Computed values

Calculations on titanium-site zirconium (ZrTi) in TiCuAl5 in R3m (substitution level 1/4) with PBEsol yield an a of 2.830 Å, a c of 47.48 Å, an average nearest-neighbor distance at the 12-coordinate dopant site of 2.840 Å and a relative change in volume per atom of 1.484 %.
Calculations on the (100) surface of ScCo2BSi in I4mm (3.6 Å film) with r2SCAN yield a mean NN distance of 2.106 Å, a slab thickness between the outermost nuclei of 2.542 Å and a minimum interatomic distance of 1.948 Å.
With LDA, we obtain for a neutral fluorine-site vacancy (VF) (2-fold site) in K2NaCdF6 in I4/m (30-site supercell, all Δμ = 0 relative to the elemental phases) (remark: doubtful: it includes the strain energy of another functional's geometry) a formation enthalpy of 1.0 eV.
With r2SCAN, we obtain for Ga substituting for Ge (next to 3 Ge, 5 Mo and 2 Si) in Mo3Ge4Si2 in C2/m (1 in 12) an a of 8.724 Å, a b lattice parameter of 3.272 Å, a c of 9.846 Å, an average nearest-neighbor distance at the 10-coordinate dopant site of 2.701 Å and a relative change in volume per atom of 0.005 %.
With PBEsol, we obtain for the (10-10) surface of Hf3Ti3Ge2Si in P-62m (18.1 Å film) a DOS within ~0.2 eV of EF of 0.750 states/eV per atom.
With HSE06, we obtain for the (010) surface plane of MoRhP in Pnma (7.8 Å thick film) a vacuum work function of 4.8 eV.
Calculations on LaScPd2Ga2 in P-3m1 with r2SCAN yield a heat of formation of -0.9 eV/atom.
Calculations on Sc2Mo2Cr7Co in Cmm2 (close pair) with LDA (remark: doubtful: it includes the strain energy of another functional's geometry) yield an energy of the pair relative to the two isolated defects of -0.131 eV.